Computed values

Calculations on the gas-phase ligand exchange Ir(acac)(cod) + Al(CH3)2Cl → Ir(cod)Cl + Al(acac)(CH3)2 (acac: acetylacetonate, cod: 1,5-cyclooctadiene) with transition-state theory with Eckart tunneling on PW6B95-D3(BJ)//ωB97X-D3(BJ) (remark: not checked against measurements; in ωB97M-V at 300 °C it's limited by collisions, so only an upper bound; one step's saddle wasn't found in DFT; overstated, as the saddle lies below the reactants; the pair may be trapped as a complex) yield a log10 of the rate constant in cm³ molecule⁻¹ s⁻¹ (100 °C, high-pressure limit) of -9.6, a log10 of the rate constant in cm³ molecule⁻¹ s⁻¹ (200 °C, high-pressure limit) of -9.5, a log10 of the rate constant in cm³ molecule⁻¹ s⁻¹ (300 °C, high-pressure limit) of -9.6 and a log10 of the rate constant in cm³ molecule⁻¹ s⁻¹ (400 °C, high-pressure limit) of -9.9.
Calculations on the gas-phase abstraction Cu(acac)2 + Cl → Cu(CH3C(O)CHC(CH2)O)(acac) + HCl (acac: acetylacetonate) with transition-state theory with Eckart tunneling on ωB97M-V//ωB97X-D3(BJ) (remark: not checked against measurements) yield a log10 of the rate constant in cm³ molecule⁻¹ s⁻¹ (100 °C, high-pressure limit) of -10.7, a log10 of the rate constant in cm³ molecule⁻¹ s⁻¹ (200 °C, high-pressure limit) of -10.9, a log10 of the rate constant in cm³ molecule⁻¹ s⁻¹ (300 °C, high-pressure limit) of -10.9 and a log10 of the rate constant in cm³ molecule⁻¹ s⁻¹ (400 °C, high-pressure limit) of -11.0.